r2SCAN+D3(BJ) predicts that tetragonal Br2Cl4Cs2InNa [I4/mmm] has an average high-frequency dielectric constant of 2.904, a n∞ (orientational average) of 1.704 and a signed birefringence (nε − nω) of 0.026. BEEF-vdW gives D019 Co3W ([0001] axis strained uniaxially by -2%) a density of states N(E) averaged over approximately EF ± 0.2 eV of 0.597 states/eV per atom, a spin polarization near the Fermi level of -33.22 % and a largest on-site spin moment of 0.392 Bohr magnetons. HSEsol predicts that TiAu4Al [Cmmm] has a volume per atom of 16.1 A^3/atom. MACE-MPA-0 (machine-learned potential) gives hexagonal CCuNSe [P6_3mc] a volume per atom of 19.8 A^3/atom. OFR2 predicts that tetragonal AgNiP [P4/nmm] (same cell size and shape as MgNiP) has a density of states N(E) averaged over approximately EF ± 0.2 eV of 0.702 states/eV per atom. r2SCAN+D3(BJ) gives Ti3RhAl3Sn2 [P-62m] a volume per atom of 17.3 A^3/atom. MGGAC gives rhombohedral GaKSSe [R3m] (same cell size and shape as TlGaSSe) a computed Eg of 0.00 eV. AFQMC predicts that monoclinic AlBGaInP4 [Pm] has a cohesive energy of 4.026 eV per atom. GFN1-xTB (tight binding) gives GaAl3As2PSb [Pm] (-1% biaxial strain in the (001) plane) a lowest zone-centre optic mode frequency (negative when imaginary) of -36.26 cm⁻¹. OFR2 predicts that cubic In5Mg3Pd4 [P-43m] has a formation energy from the elements of -0.46 eV per atom. PET-OMAD-S (machine-learned potential) gives tetragonal Ag2BMg2Pt4 [I4/mmm] a volume per atom of 15.0 A^3/atom. r2SCAN predicts that orthorhombic BiLa2Sb2 [Immm] has a Debye temperature from elastic wave velocities of 197.8 K.